Ba₃Pb₃Nb₄S₁₆ [No. 12] by GGA-PBE => calculated lowest direct bandgap 1.584 eV
Mg₃P₂ [No. 224] by HSE => calculated lowest direct bandgap 1.862 eV [experiment: Mg3P2 (Ia-3): band gap = 1.6 eV (approximate value)]